Formula; Symmetry; System; Method; Remark; γ_surf [J/m2]; observed
rutile-type silica; -; (001) face, 4.0 Å thick layer; PET-OMat-S (machine-learned potential); -; 2.80; SiO2 (amorphous): mean surface energy 0.26 J/m² (296 K, total surface energy (enthalpy), heat of solution)
Al2AsSb; R3m; (11-20) surface, 6.3 Å film; PBE; -; 0.60; -
wurtzite gallium phosphide; P6₃mc, #186; (10-10) face, 16.8 Å thick layer; r2SCAN; doubtful: it includes the strain energy of another functional's geometry; 0.78; GaP (F-43m): surface energy 0.94 J/m² ((110) face, fracture energy, fracture experiments)
HfTa₂C₃; I4/mmm, #139; (001) face, 6.7 Å thick layer; rev-vdW-DF2; -; 2.14; -
B1 zinc oxide; -; (001) face, 10.7 Å thick layer; PBE; doubtful: it includes the strain energy of another functional's geometry; 0.49; -
titanium nitride; -; (001) face, 14.6 Å thick layer; PET-OMat-S (machine-learned potential); -; 1.10; -
WMo; Cmmm, #65; (010) face, 11.2 Å thick layer; r²SCAN+rVV10; doubtful: it includes the strain energy of another functional's geometry; 3.60; -
InBNSb; P3m1, #156; (11-20) face, 5.4 Å thick layer; rev-vdW-DF2; -; 0.47; -
CoPtNi; P4/nmm; (100) surface, 5.3 Å film; EAM (force field); -; 2.59; -
MgCu; P4mm, #99; (110) face, 8.8 Å thick layer; r2SCAN; doubtful: it includes the strain energy of another functional's geometry; 1.04; -
ScGaN₂; P3m1, #156; (11-20) face, 6.8 Å thick layer; PBE; -; 1.29; -
lutetium nickel borocarbide; I4/mmm, #139; (100) face, 3.5 Å thick layer; PET-OMat-S (machine-learned potential); -; 2.06; -
MgYRu; Cmcm, #63; (010) face, 4.5 Å thick layer; PBE; doubtful: it includes the strain energy of another functional's geometry; 1.26; -
Cu₄TiS₄; I-42m, #121; (001) face, 15.7 Å thick layer; WC; doubtful: it includes the strain energy of another functional's geometry; 0.33; -
body-centered cubic potassium; -; (001) face, 15.6 Å thick layer; LDA; doubtful: it includes the strain energy of another functional's geometry; 0.14; K (Im-3m): mean surface energy 0.12 J/m²
tin carbide; Pnnm, #58; (001) face, 3.5 Å thick layer; PBEsol; -; 0.71; -